Simulation summary

wurtzite ZnO, Fe dopant on a Zn site, charge +1, spin 5/2, about C3v symmetry, nucleus: Zn with 4 O at 1.95 to 2.03 Å, 3.26 Å from the atom with the most spin, mean of 9 alike | DD-PBE0 on HSE06 geometries (remark: the isotropic part lacks core polarization) | ⁶⁷Zn isotropic hyperfine interaction A_iso 0.47 MHz | ⁶⁷Zn dipolar hyperfine coupling T (A∥ = a_iso + 2T) 0.20 MHz
monoclinic InGaZnO4 (#10), F–Al complex (F_i–Al_Ga), Ga and Zn ordered in rows, charge 0, spin 1/2, about C1 symmetry, nucleus: Zn with 5 O at 1.96 to 2.20 Å, 2.2 Å from the atom with the most spin | r2SCAN on HSE06 geometries (remark: the isotropic part lacks core polarization) | ⁶⁷Zn isotropic hyperfine interaction A_iso -20.0 MHz | ⁶⁷Zn dipolar hyperfine coupling T (A∥ = a_iso + 2T) 1.82 MHz